First-principles data

We ran HSE06-D3(BJ)//r²SCAN+rVV10 on the reaction P(SiH3)3(g) + Cl* → P(SiH3)2* + SiH3Cl(g) (exchange with a surface group; the two bonds swap partners) at a surface Si atom on chlorine-passivated silicon (111) surface (simulation cell of area 1.15 nm²) (remark: not checked against measurements) and found that its activation barrier (from the adsorbed state) is 2.86 eV, its transition-state energy (relative to the separated reactants) is 2.42 eV, its reverse barrier (from the adsorbed products) is 2.32 eV and its overall barrier (largest rise from any state to a later one, desorption included) is 2.86 eV.

When an O atom (bonded to 1 In and 3 Zn at 1.93 to 2.14 Å) in amorphous phase of In-Ga-Zn-O with 1:3:2 cation stoichiometry (defect-free quenched configuration #3) is calculated with LAK on r²SCAN geometries (remark: such values missed their lab check; a learned potential made the glass), the quadrupole coupling C_Q of ¹⁷O is -2.87 MHz.

We ran rev-vdW-DF2 on an ordered monolayer of the phosphonic acid C12H24F3O3P (R-PO(OH)2 → RPO3H* + ½ H2, R = 12,12,12-trifluorododecyl) on pristine Ru(0001) (molecules packed at 3.97 per nm², 1 to a cell) and found that its number of gauche bonds in the tails is 0 per cell, its mean number of bonds to the surface is 3 per molecule and its mean bond length from the molecule's O to the surface's Ru is 2.25 Å.

When the dissociative (e,2e) reaction of gas-phase GeH<sub>2</sub>(OH)<sub>2</sub> leading to neutral GeH(OH)<sub>2</sub> and the H⁺ ion is calculated with B2GP-PLYP-D3(BJ)//ωB97X-D3(BJ) (remark: not checked against measurements), the thermochemical threshold energy at 0 K is 17.03 eV.

When the etch step (*O)3SiF + F2(g) → (*O)2SiF2 + *OF (F2 breaking the Si-O back bond) on OH-covered SiO<sub>2</sub> (101) surface (α-cristobalite model) with 4.9 (Si-O)3Si-OH groups per nm² (cell area 1.63 nm²) is calculated with RPBE//r²SCAN+rVV10 (remark: not checked against measurements), the adsorption energy before reaction (negative if bound) is 0.01 eV and the reaction energy (from the separated reactants to the product) is -0.69 eV.

When interstitial H at the coincidence interface of B20 CoSi(001) with N-terminated TiN(111) (Γ = 1/1.15 atoms/nm², 6:15 interface supercell, twisted by 0°, TiN lattice strained 1.5% and -2.4%) is calculated with RPBE (remark: the same calculation in r2SCAN missed its lab check; an idealized interface, with no sites tried inside the TiN; the host has moments that may be an artifact; the interface was relaxed in a higher electronic state), the Rice-Wang change in the work of separation per solute atom (negative if embrittling) (solute on the TiN fracture surface) is -1.21 eV.

We ran DFT-r2SCAN on an O atom (bonded to 3 In and 1 Ga; to 2 In and 1 Ga without the defect; 2.82 Å from the defect) at interstitial H (charge -1; as a hydroxyl; nearest metals Ga at 2.4 Å, In at 2.4 Å, Zn at 2.6 Å, In at 2.8 Å and In at 3.1 Å) in amorphous phase of In-Ga-Zn-O with 10:1:1 cation stoichiometry (remark: such values missed their lab check; a learned potential made the glass; metals trap two of the electrons, and in HSE06 such forms are almost never as stable as charge +1; includes a lasting rearrangement of the glass) and found that its quadrupole coupling C_Q of ¹⁷O is 2.70 MHz and its field-gradient asymmetry η is 0.70.

When the gas-phase ion-pair formation e⁻ + AlMe3(thf) → AlMe3⁻ + THF⁺ + e⁻ (thf: tetrahydrofuran) is calculated with r²SCAN-D4//ωB97X-D3(BJ) (remark: not checked against measurements), the thermochemical threshold energy at 0 K is 9.83 eV.

When (0001)-oriented wurtzite-type AlN between Ru(0001) electrodes at zero bias (8 cation planes thick, hcp Ru strained to fit the film, abrupt single-domain model) is calculated with r²SCAN+rVV10 (remark: the same calculation in HSE06 missed its lab check; sensitive to the k-mesh), the electron barrier (interface that the polarization points away from) is 3.04 eV, the electron barrier (interface that the polarization points toward) is 3.19 eV, the hole barrier (interface that the polarization points away from) is 1.89 eV and the hole barrier (interface that the polarization points toward) is 1.74 eV.

When a gain peak (mostly the symmetric C-H stretch of CH3 bonded to Si) in the infrared difference spectrum (after less before, reacting groups only, field normal to the surface, 20 cm-1 line width) of the step O-H* + SiMe3(NMe2) → O-SiMe3* + HNMe2 on hydroxylated wurtzite ZnO(0001), with 5.6 bridging OH per nm² (1.1 nm² cell) is calculated with r²SCAN+rVV10 (remark: such values missed their lab check in r2SCAN+rVV10; the slab has an unscreened polarization field; the product may have lower forms), the harmonic wavenumber is 3003 cm-1.

When one In atom on free-standing monolayer h-BN with a four-atom hole (one N and its three neighbours) whose 6 rim atoms each carry one H is calculated with HSE06+rVV10 on r²SCAN+rVV10 geometries (remark: the same calculation in r2SCAN+rVV10 missed its lab check), the binding energy (at its deepest site, against the free atom, positive if bound) is 0.45 eV, the energy relative to the free atom (at the transition state for passing through) is 1.27 eV, the energy relative to an adatom on the pristine sheet (at its deepest site) is -0.15 eV and the energy relative to an adatom on the pristine sheet (at the transition state for passing through) is 1.58 eV.

We ran DFT-HSE06 on Al on Ga's site next to interstitial O in β-Ga2O3 (C2/m) (charge +1, spin 1/2, on the Ga site with 6 O at a mean 2.00 Å, about C1 symmetry, nucleus: O with 3 Ga at 1.79 to 1.92 Å, 3.55 Å from the atom with the most spin) and found that its isotropic ¹⁷O hyperfine coupling a is -2.42 MHz, its axial ¹⁷O hyperfine coupling b (A∥ = a + 2b) is -2.59 MHz, its quadrupole coupling eQVzz/h of ¹⁷O is 6.78 MHz, its field-gradient asymmetry η is 0.20, its net spin on the atom (in its Voronoi cell) is 0.012 electrons and its net p spin on the atom (in its PAW sphere) is 0.011 electrons.